compound; symmetry; case; method; remark; result
monoclinic zirconium(IV) oxide; -; palladium at the zirconium position, net spin 1 μB at charge -3 and 0 μB at charge -4; hybrid DFT (HSE06); "it has rearranged away from the named sites; a lower electronic state was found; such energies were too low in their lab check"; E_opt (vertical), electron photoionization to the conduction band from charge -4 2.55 eV
β-gallium sesquioxide; -; carbon-vacancy pair (C_O–V_O), on the O site with 3 Ga neighbours at a mean 1.91 Å and the O site with 4 Ga neighbours at a mean 2.01 Å, net spin 0 μB at charge 0 and 1 μB at charge -1; HISS; "one charge is never the lowest (negative U); such values missed their lab check"; E_opt (vertical), electron photoionization to the conduction band from charge -1 2.67 eV
sinoite (disilicon dinitride oxide); -; phosphorus at the silicon position, net spin 1 μB at charge -2 and 0 μB at charge -3, in a metastable form at charge -2; DFT (r2SCAN); "it has rearranged away from the named sites; one charge is never the lowest (negative U); such energies were too low in their lab check"; "E_opt (vertical), electron photoionization to the conduction band from charge -3 1.78 eV; photon energy of vertical emission on hole capture at charge -3, if radiative 3.85 eV"
rutile (titanium(IV) oxide); -; oxygen vacancy, net spin 0 μB at charge +2 and 1 μB at charge +1; HISS; "depends on the cell's size; such values missed their lab check"; E_opt (vertical), electron photoionization to the conduction band from charge +1 1.92 eV
α-aluminum(III) oxide; R-3c; indium at the aluminum position, net spin 1 μB at charge -1 and 0 μB at charge -2; HISS; "one charge is never the lowest (negative U); such values missed their lab check"; "E_opt (vertical), electron photoionization to the conduction band from charge -2 2.81 eV; photon energy of vertical emission on hole capture at charge -2, if radiative 6.63 eV"
elemental silicon; -; nitrogen-tin pair (N_Si–Sn_Si), net spin 1 μB at charge 0 and 0 μB at charge -1; DD-r2SCAN; such values missed their lab check; "E_opt (vertical), electron photoionization to the conduction band from charge -1 0.45 eV; photon energy of vertical emission on hole capture at charge -1, if radiative 0.70 eV; vertical valence-band-to-defect transition energy, initial charge 0 1.11 eV"
hexagonal lanthanum sesquioxide; -; nitrogen at the oxygen position, net spin 0 μB at charge +5 and 1 μB at charge +4; hybrid DFT (HSE06); "an unsure charge correction; the host also self-traps holes; such energies were too low in their lab check"; vertical valence-band-to-defect transition energy, initial charge +5 2.57 eV
aluminium nitride; -; phosphorus at the aluminum position, net spin 1 μB at charge -3 and 0 μB at charge -4; DFT (r2SCAN); "one charge is never the lowest (negative U); an unsure charge correction; one charge would lose its carrier to a band; such energies were too low in their lab check"; "E_opt (vertical), electron photoionization to the conduction band from charge -4 0.72 eV; photon energy of vertical emission on hole capture at charge -4, if radiative 4.18 eV"
monoclinic HfO2; P21/c; Sr on Hf's site next to interstitial Li, net spin 1 μB at charge +2 and 0 μB at charge +1; HISS; "the host also self-traps holes; such values missed their lab check"; vertical valence-band-to-defect transition energy, initial charge +2 2.35 eV
c-diindium trioxide; -; selenium at the oxygen position, net spin 0 μB at charge +2 and 1 μB at charge +1; DD-r2SCAN; "one charge is never the lowest (negative U); such values missed their lab check"; E_opt (vertical), electron photoionization to the conduction band from charge +1 3.08 eV
4H-carborundum; -; germanium-titanium pair (Ge_Si–Ti_Si), on the hexagonal site of Si and the quasi-cubic site of Si, net spin 0 μB at charge 0 and 1 μB at charge -1; DD-r2SCAN; "the pair isn't bound at some charges; such values missed their lab check"; "E_opt (vertical), electron photoionization to the conduction band from charge -1 0.76 eV; photon energy of vertical emission on hole capture at charge -1, if radiative 2.74 eV"
tetragonal SrTiO3; I4/mcm; Os on Ti's site, net spin 3 μB at charge +1 and 2 μB at charge 0; hybrid DFT (HSE06); "depends on the cell's size; may include a distortion of the host itself; such energies were too low in their lab check"; "E_opt (vertical), electron photoionization to the conduction band from charge 0 1.61 eV; photon energy of vertical emission on hole capture at charge 0, if radiative 1.74 eV"